Computed values

the aqueous cleavage of the Si-N bond of Si(OH)2-NH in the ring Si(OH)2NH(SiH2NH)2 (a cluster model of silicon nitride) by HF, 3 further explicit waters, etchant at 1 mol/L, associative path; ωB97M-V/C-PCM//B3LYP-D4 (remark: this method missed its lab check; ωB97M-V's Si-N barriers are far below those from measured etch rates); ΔG‡(25 °C, largest rise from reactants or any earlier minimum) 44.8 kJ/mol; log10 k (Eyring, per bond, k in s⁻¹, 25 °C, 1 M etchant) 4.9
the aqueous cleavage of the Ge-Si bond of GeH2(OH)-SiH3 (a cluster model of SiGe) by water, 3 further explicit waters, in pure water, direct path with no adduct; ωB97M-V/SMD//B3LYP-D4 (remark: this method missed its lab check; ωB97M-V's barriers for Ge and SiGe are far above those from measured etch rates); ΔG‡(25 °C, largest rise from reactants or any earlier minimum) 168.4 kJ/mol; common logarithm of the transition-state theory (TST) rate per bond per second in pure water at 25 °C -16.7
breaking of the Si-N bond by F⁻(aq) in silicon nitride modeled as the cluster SiF3-NH2, extra explicit waters: 3, etchant: 1 M, mechanism: associative; r²SCAN-D4/SMD//B3LYP-D4 (remark: this method missed its lab check; rough, as its top isn't a saddle; ωB97M-V's Si-N barriers are far below those from measured etch rates); ΔG‡(25 °C, largest rise from reactants or any earlier minimum) 38.2 kJ/mol; log10 k (Eyring, per bond, k in s⁻¹, 25 °C, 1 M etchant) 6.1
Ge–Si bond cleavage in Ge(OH)2F-SiH3 (a cluster model of SiGe) by HF2⁻ in aqueous solution, 3 additional explicit water molecules, 1 M etchant, associative pathway, not the lowest path found; LC-ωPBE-D3(BJ)/SMD//B3LYP-D4 (remark: this method missed its lab check; ωB97M-V's barriers for Ge and SiGe are far above those from measured etch rates); ΔG‡(25 °C, largest rise from reactants or any earlier minimum) 176.0 kJ/mol
aqueous cleavage of the Si-Si bond of SiH-Si across the dimer of a nine-atom cage cut from Si(100) and capped with H (a cluster model of silicon) by F⁻, 3 additional explicit water molecules, 1 M etchant, associative pathway, not the lowest path found; r²SCAN-D4/SMD//B3LYP-D4 (remark: this method missed its lab check; rough, as a constrained structure stands in for a saddle); ΔG‡(25 °C, largest rise from reactants or any earlier minimum) 76.6 kJ/mol
attack by H2O2, with retention of its O–O bond, that ruptures the Ge–O bond of a Ge(OH)2F-OGe(OH)3 cluster representing GeO2 in aqueous medium, extra explicit waters: 3, etchant: 1 M, mechanism: associative; PBE0-D3(BJ)/SMD//B3LYP-D4 (remark: this method missed its lab check); ΔG‡(25 °C, largest rise from reactants or any earlier minimum) 39.9 kJ/mol; log10 k (Eyring, per bond, k in s⁻¹, 25 °C, 1 M etchant) 5.8
the aqueous cleavage of the Si-H bond of SiH(GeH3)F-H (a cluster model of SiGe) by OH⁻, 3 further explicit waters, etchant at 1 mol/L, associative path; DLPNO-CCSD(T)/CBS//B3LYP-D4 plus ωB97M-V/SMD solvation (remark: this method missed its lab check; rough, as its top isn't a saddle); ΔG‡(25 °C, largest rise from reactants or any earlier minimum) 57.0 kJ/mol; log10 k (Eyring, per bond, k in s⁻¹, 25 °C, 1 M etchant) 2.8
the aqueous cleavage of the Si-O bond of Si(OH)2F-OSiH3 (a cluster model of SiO2) by OH⁻, 2 further explicit waters, etchant at 1 mol/L, associative path; DLPNO-CCSD(T)/CBS//B3LYP-D4 plus ωB97M-V/SMD solvation (remark: this method missed its lab check); ΔG‡(25 °C, largest rise from reactants or any earlier minimum) 61.7 kJ/mol; log10 k (Eyring, per bond, k in s⁻¹, 25 °C, 1 M etchant) 2.0
Sn-O bond-breaking step in wet etching of SnO2 (modeled by the Sn(OH)2F-OSn(OH)3 cluster) by liquid water, model with 3 extra explicit waters, bond hydrolysis in pure water; ωB97M-V/SMD//B3LYP-D4 (remark: this method missed its lab check; the metal has fewer neighbors than in many solids, so may react far more easily than its film; the metal may hold too few waters; ωB97M-V's barriers on metals are below measured ones; forms with a further bridge, which can be much lower, were left out); ΔG‡(25 °C, largest rise from reactants or any earlier minimum) 44.4 kJ/mol; common logarithm of the transition-state theory (TST) rate per bond per second in pure water at 25 °C 5.0
the aqueous oxidation of the Si-Si bond of SiH2(OH)-SiH3 (a cluster model of silicon) by HO2⁻, 3 further explicit waters, etchant at 1 mol/L, multistep oxidation; DLPNO-CCSD(T)/CBS//B3LYP-D4 plus ωB97M-V/SMD solvation (remark: this method missed its lab check); ΔG‡(25 °C, largest rise from reactants or any earlier minimum) 30.3 kJ/mol; log10 k (Eyring, per bond, k in s⁻¹, 25 °C, 1 M etchant) 7.5
the aqueous cleavage of the Si-O bond of Si(NH2)(OH)2-OSiH3 (a cluster model of silicon oxynitride) by OH⁻, 3 further explicit waters, etchant at 1 mol/L, associative path; DLPNO-CCSD(T)/CBS//B3LYP-D4 plus ωB97M-V/SMD solvation (remark: this method missed its lab check); ΔG‡(25 °C, largest rise from reactants or any earlier minimum) 47.1 kJ/mol; log10 k (Eyring, per bond, k in s⁻¹, 25 °C, 1 M etchant) 4.5
hafnium–oxygen bond rupture by H2O2 in water, with the oxygen–oxygen bond preserved, for the HfF3–OSi(OH)3 cluster representing hafnium silicate, 3 additional explicit water molecules, 1 M etchant, pathway in which the metal first binds the incoming group; r²SCAN-D4/SMD//B3LYP-D4 (remark: this method missed its lab check; the metal has fewer neighbors than in many solids, so may react far more easily than its film; the metal may hold too few waters; ωB97M-V's barriers on metals are below measured ones; forms with a further bridge, which can be much lower, were left out); ΔG‡(25 °C, largest rise from reactants or any earlier minimum) 49.0 kJ/mol; log10 k (Eyring, per bond, k in s⁻¹, 25 °C, 1 M etchant) 4.2
HF-promoted Si–N hydrolysis of the silicon nitride model cluster Si(NH2)2F-NHSiH3 in water, extra explicit waters: 3, etchant: 1 M, mechanism: associative; LC-ωPBE-D3(BJ)/SMD//B3LYP-D4 (remark: this method missed its lab check; ωB97M-V's Si-N barriers are far below those from measured etch rates); ΔG‡(25 °C, largest rise from reactants or any earlier minimum) 29.1 kJ/mol; log10 k (Eyring, per bond, k in s⁻¹, 25 °C, 1 M etchant) 7.7
the aqueous cleavage of the Si-H bond of Si(OSiH3)3-H (a cluster model of silicon's native oxide) by HF with HCl, 3 further explicit waters, etchant at 1 mol/L, its parts already together, associative path; ωB97M-V/SMD//B3LYP-D4 (remark: this method missed its lab check); ΔG‡(25 °C, largest rise from reactants or any earlier minimum) 85.9 kJ/mol; base-10 logarithm of the per-bond Eyring rate in s⁻¹ at 25 °C and a pre-associated etchant concentration of 1 mol L⁻¹ -2.3
aqueous cleavage of the Al-O bond of [Al(OH)3-OSi(OH)3]⁻ (a cluster model of a silicate of Al) by acid hydrolysis with H3O⁺, hydrolysis in 1 M etchant with 3 extra explicit solvent waters; r²SCAN-D4/SMD//B3LYP-D4 (remark: this method missed its lab check; the metal has fewer neighbors than in many solids, so may react far more easily than its film; the metal may hold too few waters; ωB97M-V's barriers on metals are below measured ones; forms with a further bridge, which can be much lower, were left out); ΔG‡(25 °C, largest rise from reactants or any earlier minimum) 43.9 kJ/mol; log10 k (Eyring, per bond, k in s⁻¹, 25 °C, 1 M etchant) 5.1
aqueous cleavage of the Si-O bond of Si(OH)2-O in the ring Si(OH)2O(Si(OH)2O) (a cluster model of strained SiO2) by acid hydrolysis with H3O⁺, 3 additional explicit water molecules, 1 M etchant, associative pathway, not the lowest path found; PBE0-D3(BJ)/SMD//B3LYP-D4 (remark: this method missed its lab check; probably too high, as the hydronium must stay beside the bond); ΔG‡(25 °C, largest rise from reactants or any earlier minimum) 55.2 kJ/mol
H3PO4-promoted Si–N hydrolysis of the silicon nitride model cluster Si(NHSiH3)(NH2)2-NH2 in water, extra explicit waters: 3, etchant: 1 M, mechanism: associative; ωB97M-V/C-PCM//B3LYP-D4 (remark: this method missed its lab check; ωB97M-V's Si-N barriers are far below those from measured etch rates); ΔG‡(25 °C, largest rise from reactants or any earlier minimum) 26.6 kJ/mol; log10 k (Eyring, per bond, k in s⁻¹, 25 °C, 1 M etchant) 8.1
Si–C bond cleavage in the SiC or SiCO cluster model SiF3-CH2SiH3 by OH⁻ in aqueous solution, extra explicit waters: 3, etchant: 1 M, mechanism: associative; ωB97M-V/C-PCM//B3LYP-D4 (remark: this method missed its lab check); ΔG‡(25 °C, largest rise from reactants or any earlier minimum) 132.9 kJ/mol; log10 k (Eyring, per bond, k in s⁻¹, 25 °C, 1 M etchant) -10.5
Nb-O hydrolysis step in acidic wet etching of Nb2O5 (modeled by the NbO(OH)2-ONbO(OH)2 cluster) with aqueous H3O⁺, hydrolysis in 1 M etchant with 3 extra explicit solvent waters; ωB97M-V/C-PCM//B3LYP-D4 (remark: this method missed its lab check; rough, as its top isn't a saddle; the metal has fewer neighbors than in many solids, so may react far more easily than its film; the metal may hold too few waters; ωB97M-V's barriers on metals are below measured ones; forms with a further bridge, which can be much lower, were left out); ΔG‡(25 °C, largest rise from reactants or any earlier minimum) 73.6 kJ/mol; log10 k (Eyring, per bond, k in s⁻¹, 25 °C, 1 M etchant) -0.1
the aqueous cleavage of the Si-O bond of Si(CH3)-O at a corner of the cage Si4O6, whose other corners bear H (a cluster model of a low-k organosilicate) by acid hydrolysis with H3O⁺, 3 further explicit waters, etchant at 1 mol/L, direct path with no adduct; ωB97M-V/SMD//B3LYP-D4 (remark: this method missed its lab check; probably too high, as the hydronium must stay beside the bond); ΔG‡(25 °C, largest rise from reactants or any earlier minimum) 78.9 kJ/mol; log10 k (Eyring, per bond, k in s⁻¹, 25 °C, 1 M etchant) -1.0; base-10 logarithm of the second-order rate constant per bond in L/(mol·s) from the Eyring equation at 25 °C and infinite dilution -1.0
Si–O bond cleavage in Si(OSiH3)3-OH (SiO2 cluster model) by two HF molecules in aqueous solution, associative route in 1 M pre-associated etchant with 3 extra explicit solvent waters, an alternative to the lowest-lying route located; LC-ωPBE-D3(BJ)/SMD//B3LYP-D4 (remark: this method missed its lab check); ΔG‡(25 °C, largest rise from reactants or any earlier minimum) 70.7 kJ/mol
aqueous reaction of HF2⁻ and NH4⁺ with Si(NHSiH3)3-NH2 (a model cluster for Si3N4) that breaks the Si–N bond, associative reaction path, 1 M etchant as a preformed complex, 3 added explicit waters; r²SCAN-D4/SMD//B3LYP-D4 (remark: this method missed its lab check; ωB97M-V's Si-N barriers are far below those from measured etch rates); ΔG‡(25 °C, largest rise from reactants or any earlier minimum) 32.7 kJ/mol; base-10 logarithm of the per-bond Eyring rate in s⁻¹ at 25 °C and a pre-associated etchant concentration of 1 mol L⁻¹ 7.1
HF-mediated Si–Ge bond scission in the SiGe model cluster Si(OH)3-GeH3 in water, extra explicit waters: 3, etchant: 1 M, mechanism: associative; PBE0-D3(BJ)/SMD//B3LYP-D4 (remark: this method missed its lab check; ωB97M-V's barriers for Ge and SiGe are far above those from measured etch rates); ΔG‡(25 °C, largest rise from reactants or any earlier minimum) 55.2 kJ/mol; log10 k (Eyring, per bond, k in s⁻¹, 25 °C, 1 M etchant) 3.1
Ge-Ge scission by HF2⁻(aq) (Ge model cluster: GeH(GeH3)F-GeH3), extra explicit waters: 3, etchant: 1 M, mechanism: associative; ωB97M-V/SMD//B3LYP-D4 (remark: this method missed its lab check; ωB97M-V's barriers for Ge and SiGe are far above those from measured etch rates); ΔG‡(25 °C, largest rise from reactants or any earlier minimum) 137.5 kJ/mol; log10 k (Eyring, per bond, k in s⁻¹, 25 °C, 1 M etchant) -11.3; base-10 logarithm of the second-order rate constant per bond in L/(mol·s) from the Eyring equation at 25 °C and infinite dilution -11.3
aqueous cleavage of the Si-H bond of Si(NH2)3-H (a cluster model of hydrogen-rich nitride or polysilazane) by OH⁻, extra explicit waters: 3, etchant: 1 M, mechanism: associative; ωB97M-V/C-PCM//B3LYP-D4 (remark: this method missed its lab check); ΔG‡(25 °C, largest rise from reactants or any earlier minimum) 66.2 kJ/mol; log10 k (Eyring, per bond, k in s⁻¹, 25 °C, 1 M etchant) 1.2
the aqueous cleavage of the Si-N bond of Si(NH2)2(OH)-NHSiH3 (a cluster model of silicon nitride) by HF with acetic acid, 3 further explicit waters, etchant at 1 mol/L, its parts already together, associative path; LC-ωPBE-D3(BJ)/SMD//B3LYP-D4 (remark: this method missed its lab check; probably overstates the barrier, as another protonated group would leave first; a lower path may exist; ωB97M-V's Si-N barriers are far below those from measured etch rates); Gibbs free energy barrier at 25 °C (largest rise from the reactants or any preceding minimum, including off-path minima) 63.9 kJ/mol; base-10 logarithm of the per-bond Eyring rate in s⁻¹ at 25 °C and a pre-associated etchant concentration of 1 mol L⁻¹ 1.6
Si–Ge bond cleavage in SiH(SiH3)2-GeH3 (a cluster model of SiGe) by HF2⁻ in aqueous solution, extra explicit waters: 3, etchant: 1 M, mechanism: associative; LC-ωPBE-D3(BJ)/SMD//B3LYP-D4 (remark: this method missed its lab check; a lower path may exist; ωB97M-V's barriers for Ge and SiGe are far above those from measured etch rates); ΔG‡(25 °C, largest rise from reactants or any earlier minimum) 128.2 kJ/mol; log10 k (Eyring, per bond, k in s⁻¹, 25 °C, 1 M etchant) -9.7
scission of the Si-N bond of Si(NHSiH3)F2-NHSiH3 (a Si3N4 model cluster) by HF2⁻ in aqueous solution, extra explicit waters: 3, etchant: 1 M, mechanism: associative; ωB97M-V/SMD//B3LYP-D4 (remark: this method missed its lab check; ωB97M-V's Si-N barriers are far below those from measured etch rates); ΔG‡(25 °C, largest rise from reactants or any earlier minimum) 28.7 kJ/mol; log10 k (Eyring, per bond, k in s⁻¹, 25 °C, 1 M etchant) 7.8; base-10 logarithm of the second-order rate constant per bond in L/(mol·s) from the Eyring equation at 25 °C and infinite dilution 7.8
the aqueous cleavage of the Si-O bond of Si(CH3)(OH)2-OH (a cluster model of a low-k organosilicate) by HF2⁻, 3 further explicit waters, etchant at 1 mol/L, associative path; LC-ωPBE-D3(BJ)/SMD//B3LYP-D4 (remark: this method missed its lab check); ΔG‡(25 °C, largest rise from reactants or any earlier minimum) 70.9 kJ/mol; log10 k (Eyring, per bond, k in s⁻¹, 25 °C, 1 M etchant) 0.4
aqueous cleavage of the Ge-H bond of GeH(GeH3)2-H (a cluster model of germanium) by F⁻ with NH4⁺, with 3 extra waters treated explicitly, 1 mol L⁻¹ preassembled etchant, direct pathway involving no adduct; PBE0-D3(BJ)/SMD//B3LYP-D4 (remark: this method missed its lab check; ωB97M-V's barriers for Ge and SiGe are far above those from measured etch rates); ΔG‡(25 °C, largest rise from reactants or any earlier minimum) 141.6 kJ/mol; base-10 logarithm of the per-bond Eyring rate in s⁻¹ at 25 °C and a pre-associated etchant concentration of 1 mol L⁻¹ -12.0
the aqueous cleavage of the Ge-Ge bond of GeH2F-GeH3 (a cluster model of germanium) by water, 3 further explicit waters, in pure water, associative path; LC-ωPBE-D3(BJ)/SMD//B3LYP-D4 (remark: this method missed its lab check; ωB97M-V's barriers for Ge and SiGe are far above those from measured etch rates); ΔG‡(25 °C, largest rise from reactants or any earlier minimum) 161.9 kJ/mol; common logarithm of the transition-state theory (TST) rate per bond per second in pure water at 25 °C -15.6
Si-Si bond cleavage in Si(OH)3-SiH3 (a cluster model of silicon) by OH⁻ in aqueous solution, 6 additional explicit water molecules, 1 M etchant, associative pathway, not the lowest path found; LC-ωPBE-D3(BJ)/SMD//B3LYP-D4 (remark: this method missed its lab check); ΔG‡(25 °C, largest rise from reactants or any earlier minimum) 57.8 kJ/mol